Simulation summary

When BaGeB$_{2}$S$_{6}$ [P1] is calculated with r²SCAN, the ω$_{max}$ is 719 cm⁻¹, the highest zone-centre LO frequency is 710 cm⁻¹, the DOS-weighted average phonon frequency ω$_{av}$ is 309 cm⁻¹, the Debye temperature θ$_{D}$ from the average phonon frequency is 593 K, the widest gap in the phonon density of states is 119 cm⁻¹ and the vibrational zero-point energy is 57.5 meV atom⁻¹.

We ran r²SCAN on thiospinel CuTi$_{2}$S$_{4}$ and found that its ω$_{max}$ is 412 cm⁻¹, its DOS-weighted average phonon frequency ω$_{av}$ is 226 cm⁻¹, its Debye temperature θ$_{D}$ from the average phonon frequency is 433 K, its widest gap in the phonon density of states is 64 cm⁻¹, its vibrational zero-point energy is 42.0 meV atom⁻¹ and its specific isochoric heat capacity c$_{v}$ at T = 298 K is 0.543 J g⁻¹ K⁻¹.

When tugtupite (Na$_{4}$BeAlSi$_{4}$O$_{12}$Cl) is calculated with r²SCAN, the ω$_{max}$ is 1157 cm⁻¹, the DOS-weighted average phonon frequency ω$_{av}$ is 465 cm⁻¹, the Debye temperature θ$_{D}$ from the average phonon frequency is 892 K, the widest gap in the phonon density of states is 138 cm⁻¹, the vibrational zero-point energy is 86.4 meV atom⁻¹ and the specific isochoric heat capacity c$_{v}$ at T = 298 K is 0.824 J g⁻¹ K⁻¹.

When RbF·H$_{2}$O [Pnma] is calculated with r²SCAN, the ω$_{max}$ is 3353 cm⁻¹, the highest zone-centre LO frequency is 3339 cm⁻¹, the DOS-weighted average phonon frequency ω$_{av}$ is 810 cm⁻¹, the Debye temperature θ$_{D}$ from the average phonon frequency is 1554 K, the widest gap in the phonon density of states is 1486 cm⁻¹ and the vibrational zero-point energy is 150.6 meV atom⁻¹.

We ran r²SCAN on Ba3Al2N4 [Pnna] and found that its ω$_{max}$ is 716 cm⁻¹, its highest zone-centre LO frequency is 716 cm⁻¹, its DOS-weighted average phonon frequency ω$_{av}$ is 314 cm⁻¹, its Debye temperature θ$_{D}$ from the average phonon frequency is 602 K, its widest gap in the phonon density of states is 0 cm⁻¹ and its vibrational zero-point energy is 58.4 meV atom⁻¹.

When CaV(CO3)2 [R-3] is calculated with r2SCAN+U, the ω$_{max}$ is 1553 cm⁻¹, the highest zone-centre LO frequency is 1553 cm⁻¹, the DOS-weighted average phonon frequency ω$_{av}$ is 562 cm⁻¹, the Debye temperature θ$_{D}$ from the average phonon frequency is 1078 K, the widest gap in the phonon density of states is 316 cm⁻¹ and the vibrational zero-point energy is 104.5 meV atom⁻¹.

We ran r²SCAN on CaMg$_{2}$Ga$_{2}$N$_{4}$ (calcium magnesium gallium nitride) [Cm] and found that its ω$_{max}$ is 768 cm⁻¹, its highest zone-centre LO frequency is 760 cm⁻¹, its DOS-weighted average phonon frequency ω$_{av}$ is 370 cm⁻¹, its Debye temperature θ$_{D}$ from the average phonon frequency is 710 K, its widest gap in the phonon density of states is 0 cm⁻¹ and its vibrational zero-point energy is 68.8 meV atom⁻¹.

We ran r2SCAN+U on Fe$_{2}$Sn(PO$_{4}$)$_{3}$ [R$\bar{3}$c] (remark: Force constants that were fitted to randomly displaced supercells do give a clearly imaginary mode, which these waves may have missed) and found that its ω$_{max}$ is 1237 cm⁻¹, its highest zone-centre LO frequency is 1237 cm⁻¹, its DOS-weighted average phonon frequency ω$_{av}$ is 467 cm⁻¹, its Debye temperature θ$_{D}$ from the average phonon frequency is 896 K, its widest gap in the phonon density of states is 246 cm⁻¹ and its vibrational zero-point energy is 86.9 meV atom⁻¹.